Computed values

Ir2AuZn3 in P4/mmm, In substituting for Zn (next to 4 Au, 4 Ir and 6 Zn), 1 in 12; optB88-vdW (remark: doubtful: it includes the strain energy of another functional's geometry); substitutional energy: 0.6 eV
Ca4MgAu in F-43m, Li at the Mg position (Li(Mg)), 1 in 4; BEEF-vdW (remark: doubtful: it includes the strain energy of another functional's geometry); substitutional energy: 0.2 eV
L21 HfCo2Al, Ta at the Hf position (Ta(Hf)), 1 in 8; GGA-PBEsol; substitutional energy: 0.3 eV
RhCu3Al6 in P3m1, Ga at the Al position (Ga(Al)) (site 1 of 6), 1 in 18; MACE-MPA-0 (machine-learned potential); substitutional energy: 0.2 eV
ZrAgZnSn in Pmmm, Ge at the Sn position (Ge(Sn)), 1 in 8; BEEF-vdW (remark: doubtful: it includes the strain energy of another functional's geometry); substitutional energy: -0.1 eV
Hf4O in Pm-3m, Zr at the Hf position (Zr(Hf)) (14-fold site), 1 in 32; GGA-PBEsol; substitutional energy: -0.1 eV
Sc3ZrN4 in Cmmm, C substituting for N (next to 4 Sc and 2 Zr), 1 in 16; r²SCAN; substitutional energy: 2.4 eV
Ca2CuO3 (dicalcium cuprate) in Immm, Sn at the Ca position (Sn(Ca)), 1 in 10; GGA-PBEsol; substitutional energy: 4.4 eV